lone Mo atom adsorbed on Ir(111) with both in-plane lattice constants expanded by 1.5% by DFT-PBEsol (remark: the same calculation in r2SCAN+rVV10 missed its lab check on metal adatoms) -> ΔE_ads from the free atom (negative = exothermic) -6.079 eV
reaction C2F3(g) → CF2C(g) + F(g), parent molecule: trifluorovinyl radical by ωB97M-V//ωB97X-D3(BJ) (remark: not checked against measurements) -> BDE(0 K) 4.42 eV
cubic Laves phase CaPd2, r2SCAN-relaxed structure by r²SCAN + Boltzmann transport with a constant mean free path (remark: not checked against measurements) -> Δρ_⊥/ρ_0 (orbital, averaged over three axes, Bλ = 100 T·nm) 2.4 %, Δρ_⊥/ρ_0 (orbital, averaged over three axes, Bλ = 1000 T·nm) 79 %, ordinary (orbital) longitudinal magnetoresistance averaged over three axes at a field–mean-free-path product of 100 T nm 1.4 %, ordinary (orbital) longitudinal magnetoresistance averaged over three axes at a field–mean-free-path product of 1000 T nm 32 %
H + In system (two neutral atoms in free space), lowest-lying state found, measured from the free-atom dissociation limit by scalar-relativistic CCSD(T) (remark: not checked against measurements) -> energy relative to the separated atoms at R = 0.05 Å 9181.0 eV, energy relative to the separated atoms at R = 0.07 Å 5733.3 eV, energy relative to the separated atoms at R = 0.1 Å 3332.9 eV, energy relative to the separated atoms at R = 0.125 Å 2302.7 eV, energy relative to the separated atoms at R = 0.15 Å 1675.0 eV, energy relative to the separated atoms at R = 0.2 Å 993.4 eV
amorphous In-Ga-Zn oxide (In:Ga:Zn = 1:3:6), O atom (neighbours Ga at 1.80 Å (which has 4 O), Ga at 1.85 Å (4 O), Zn at 2.06 Å (4 O); 3.22 Å from the defect) at an O vacancy (charge +2; the missing O was bonded to 2 Ga and 1 Zn; nearest metals Ga at 1.8 Å, Zn at 2.0 Å, Ga at 2.7 Å, Zn at 3.0 Å and Zn at 3.5 Å), 1 eV broadening, energy scale calibrated to ZnO's measured peak by LAK with a full core hole on r²SCAN geometries (remark: such values missed their lab check; a learned potential made the glass; includes a lasting rearrangement of the glass) -> leading-edge position of the O K-edge XAS at σ_abs = 0.25 Mb 532.37 eV, O K-edge XAS centroid (528–548 eV) 538.49 eV, position of the only O K-edge absorption peak 536.3 eV
Co(0001) (clean surface), reaction [C2H5O]* + MoO2Cl2 → Cl* + [C2H5O]MoO2Cl* at a full inhibitor layer of ethanol (bound by EtOH → C2H5O* + ½ H2; 5.4 per nm²), less one molecule per cell,, 1.47 nm² supercell by optB88-vdW//r²SCAN+rVV10 (remark: not checked against measurements; a lower path may exist; the reference layer relaxed to a lower form; the top may be a constrained point on the way into the layer) -> transition-state level, with the zero of energy at the separated reactants -0.44 eV
adlayer of SiF on the Si termination of CoSi2(111), surface cell area 1.12 nm² by RPBE//rev-vdW-DF2 (remark: not checked against measurements; at best metastable in rev-vdW-DF2; lies above a mixture of thinner and denser layers in rev-vdW-DF2) -> adlayer formation energy per adsorbate at 12.6 nm⁻², from HF(g), SiH4(g) and H2(g) -0.68 eV
amorphous In-Ga-Zn oxide (In:Ga:Zn = 3:1:2), Zn atom (bonded to 4 O; 3.58 Å from the defect) at interstitial H (charge +1; as a hydroxyl; nearest metals Zn at 2.3 Å, Zn at 2.4 Å, In at 2.6 Å, In at 2.6 Å and In at 2.8 Å) by DFT (r2SCAN) (remark: such values missed their lab check; a learned potential made the glass) -> ⁶⁷Zn NQCC (C_Q) -14.4 MHz, quadrupole asymmetry parameter η 0.48
the gas-phase dissociative electron attachment e⁻ + C3H6 → C2H3⁻ + CH3, parent molecule: propene by B2GP-PLYP-D3(BJ)//ωB97X-D3(BJ) (remark: not checked against measurements) -> thermodynamic energy threshold E_thr at 0 K 3.64 eV
cation-deficient wurtzite Al0.75Sc0.25N with 2.08% of cation sites vacant to compensate Zr on 6.25% of cation sites, (0001) thin film under 0% biaxial strain, one quasirandom Al32Sc12Zr3N48 supercell, monodomain state by DFT-PBEsol (remark: not checked against measurements) -> stiffness tensor element c11 286 GPa, stiffness tensor element c12 150 GPa, stiffness tensor element c13 126 GPa, stiffness tensor element c33 193 GPa, stiffness tensor element c44 100 GPa
acetic acid adsorbed on hydroxylated anatase TiO2(001), with 4.7 terminal OH per nm², coverage 0.78 per nm², intact by ωB97M-V//r²SCAN+rVV10 (remark: not checked against measurements; the real surface's reconstruction is left out) -> adsorption energy E_ads (negative = exothermic) -0.75 eV
reaction MoCp(CO)2(NO)* → Mo(CO)2(NO)* + (Cp)* on Mo(111) by rev-vdW-DF2 (remark: this method missed its lab check; it probably has a faster way to split) -> barrier height from the adsorbed reactant to the transition state 0.75 eV, apparent activation barrier, referenced to the gas-phase reactant -4.74 eV
clean (110) surface of W, reaction RuCp2 → Ru(C5H5)* + C5H5* (dissociative adsorption), 1.13 nm² surface cell by rev-vdW-DF2//r²SCAN+rVV10 (remark: r2SCAN+rVV10 missed its lab check on barriers; a lower path may exist; the saddle may be that of another motion) -> transition-state energy relative to the adsorbed state 0.98 eV, ΔE‡ measured from the infinitely separated reactants 0.07 eV, barrier for the reverse reaction 4.54 eV, overall activation energy, largest rise from any state to a later one 0.98 eV
Ti + Cs system (two neutral atoms in free space), lowest-lying state found, measured from the free-atom dissociation limit by scalar-relativistic LDA (remark: not checked against measurements) -> energy relative to the separated atoms at R = 2.2 Å 0.448 eV, energy relative to the separated atoms at R = 2.4 Å -0.374 eV, energy relative to the separated atoms at R = 2.6 Å -0.745 eV, energy relative to the separated atoms at R = 2.8 Å -0.977 eV
TiBr4* → TiBr3* + Br* on Si-terminated C54-TiSi2(111) with 17.6 Ti/nm² preadsorbed, surface cell area 1.36 nm² by optB88-vdW//rev-vdW-DF2 (remark: the same calculation in rev-vdW-DF2 missed its lab check on clean surfaces' barriers; the clean surface's value is doubtful) -> E_TS(covered) − E_TS(clean), both relative to the gas phase -5.15 eV
reaction Al(acac)I2* → Al(acac)I* + I* on Al-terminated θ-CuAl2(001), acac: acetylacetonate by harmonic transition-state theory on r²SCAN+rVV10//rev-vdW-DF2 (remark: the same calculation in rev-vdW-DF2 missed its lab check on barriers; an adsorbate has partly split) -> base-10 logarithm of the forward reaction rate constant in s⁻¹ at 200 °C 11.8, base-10 logarithm of the forward reaction rate constant in s⁻¹ at 300 °C 11.9, base-10 logarithm of the forward reaction rate constant in s⁻¹ at 400 °C 11.9
amorphous InGaZnO4 generated with a cooling rate of 270 K/ps, O atom (neighbours Ga at 1.83 Å (which has 4 O), Zn at 2.07 Å (4 O), Zn at 2.07 Å (3 O), In at 2.14 Å (6 O); 3.06 Å from the defect) at an O vacancy (charge +2; the missing O was bonded to 1 In, 1 Ga and 1 Zn; nearest metals Zn at 2.1 Å, In at 2.5 Å, Ga at 3.0 Å, Ga at 3.1 Å and Ga at 3.5 Å) by r²SCAN with half a core hole (remark: such values missed their lab check; a learned potential made the glass) -> O K-edge NEXAFS onset shift referenced to the same atom without the defect 0.71 eV, shift in the center of gravity of the O K-edge absorption relative to the same atom without the defect 0.37 eV
hydrogenated amorphous silicon carbide (SiC:H) with 42% H (modelled as Si40C44H60), one He atom, at one cell's lowest site, centred 2.31 Å from the nearest atom of the undisturbed glass, closest contact He to H 2.35 Å by r²SCAN on r²SCAN+rVV10 geometries (remark: not checked against measurements; the glass is a bond-switching model) -> ΔE_sol (free gas → dissolved state, negative if exothermic) 0.04 eV
sinoite (disilicon dinitride oxide), Cr_i by DD-RSH-CAM (remark: a lower state may be missing; less sure for a partly filled d or f shell; the host's gap may be too wide; this method missed its lab check) -> transition level ε(+/2+) measured from the VBM 3.27 eV, transition level ε(+/2+) measured down from the CBM 4.84 eV, transition level ε(−/+) measured from the VBM 6.48 eV, transition level ε(−/+) measured down from the CBM 1.63 eV, transition level ε(3−/−) measured from the VBM 7.75 eV, transition level ε(3−/−) measured down from the CBM 0.36 eV
Li + Si system (two neutral atoms in free space), lowest-energy electronic solution found by scalar-relativistic r²SCAN -> highest occupied molecular orbital energy at a separation of 0.25 Å -7.28 eV, highest occupied molecular orbital energy at a separation of 0.3 Å -6.70 eV, highest occupied molecular orbital energy at a separation of 0.35 Å -5.85 eV, highest occupied molecular orbital energy at a separation of 0.4 Å -5.45 eV, highest occupied molecular orbital energy at a separation of 0.45 Å -5.33 eV, highest occupied molecular orbital energy at a separation of 0.5 Å -5.29 eV
amorphous HfO2 on amorphous In2O3, O atom (bonded to 3 In at 2.03 to 2.10 Å; 1.6 Å into the amorphous In2O3 from the interface) in a stack by hybrid DFT (HSE06) (remark: one small model of the interface) -> IAO partial charge on O in the ground state -0.84 e
the reaction CH2C(O)CHCCHCH* → CH2C(O)CHCCHC* + H* on Rh(111) by harmonic transition-state theory on r²SCAN+rVV10//rev-vdW-DF2 (remark: the same calculation in rev-vdW-DF2 missed its lab check on barriers; the slab's lower magnetic state isn't used) -> base-10 logarithm of the forward reaction rate constant in s⁻¹ at 200 °C 8.7, base-10 logarithm of the forward reaction rate constant in s⁻¹ at 300 °C 9.5, base-10 logarithm of the forward reaction rate constant in s⁻¹ at 400 °C 10.0, log10 of the reverse rate constant in s⁻¹ at 300 °C, per site at unit coverages 8.5
gas-phase dissociative ionization e⁻ + Mo(iPrCp)H2 → Mo(iPrCp)H⁺ + H + 2 e⁻ by PBE0-D3(BJ)//ωB97X-D3(BJ) (remark: not checked against measurements; a ground state's spin is unsure) -> thermodynamic energy threshold E_thr at 0 K 8.74 eV
substrate-free HfO2 film 8 cation layers thick, cut parallel to the (011) plane of the non-polar Pbcn crystal, bare slab, Miller indices for a 4.9 × 5.7 × 5.2 Å cell by LDA on r²SCAN+rVV10 geometries (remark: not checked against measurements) -> surface energy (mean of both faces) 1.9 J/m2, excess energy over the monoclinic bulk crystal (space group P21/c) 740.5 meV per cation, parent bulk phase energy with the monoclinic (P21/c) bulk set to zero 184.9 meV per cation, absolute electrostatic potential energy difference between the vacuum regions on either side of the slab 0.00 eV